CuCoAl2 in P4/mmm by PET-OMat-S (machine-learned potential) (remark: without LO-TO splitting) -> highest Γ-point phonon frequency 354 cm⁻¹
TaAl2 in P6/mmm by SevenNet-l3i5 (machine-learned potential) (remark: without LO-TO splitting) -> highest Γ-point phonon frequency 402 cm⁻¹
GeBiSbSe4, sheet by DFT-LDA (remark: without LO-TO splitting) -> highest Γ-point phonon frequency 217 cm⁻¹
Zn2STe in R3m, -0.8% biaxial strain in the (0001) plane by PET-OMAD-S (machine-learned potential) (remark: without LO-TO splitting) -> highest Γ-point phonon frequency 298 cm⁻¹